{"compound": "tetragonal GeBiInTe4", "space_group": "I-4m2", "system": "at 2 GPa", "method": "DFT (PBE)", "remark": "doubtful", "DOS within ~0.2 eV of EF [states/eV per atom]": 0.290}
{"compound": "hexagonal Ti2SiPb", "space_group": "P-6m2", "system": "-1.5% biaxial strain in the (0001) plane", "method": "DFT (PBEsol)", "DOS within ~0.2 eV of EF [states/eV per atom]": 0.794, "E_strain [meV atom⁻¹]": 3.722, "avg. in-plane stress (+ = tension) [GPa]": -1.536}
{"compound": "rhombohedral CoNi3Si4", "space_group": "R3", "system": "+2% uniaxial strain along [0001]", "method": "LDA (VWN)", "DOS within ~0.2 eV of EF [states/eV per atom]": 0.296}
{"compound": "orthorhombic TiMoSi2", "space_group": "Pmc21", "system": "+2.25% biaxial strain in the (100) plane, other dimensions held", "method": "optB88-vdW", "DOS within ~0.2 eV of EF [states/eV per atom]": 0.872}
{"compound": "rock-salt InSb", "space_group": "Fm-3m", "method": "DFT (PBEsol)", "DOS within ~0.2 eV of EF [states/eV per atom]": 0.622, "Fermi-surface average of vF [10⁵ m/s]": 9.982}
{"compound": "2H-tantalum(IV) sulfide", "method": "r2SCAN+rVV10", "DOS within ~0.2 eV of EF [states/eV per atom]": 0.710}
{"compound": "orthorhombic SrCaZrMoO6", "space_group": "Pmmm", "system": "on the lattice of SrCaZrMnO6", "method": "DFT (PBEsol)", "DOS within ~0.2 eV of EF [states/eV per atom]": 0.300}
{"compound": "fluorite-type Al2Cu", "space_group": "Fm-3m", "system": "+1% biaxial strain in the (111) plane, other dimensions held", "method": "DFT-LDA", "DOS within ~0.2 eV of EF [states/eV per atom]": 0.276, "Fermi-surface average of vF [10⁵ m/s]": 11.52, "E_strain [meV atom⁻¹]": 2.367, "avg. in-plane stress (+ = tension) [GPa]": 2.503}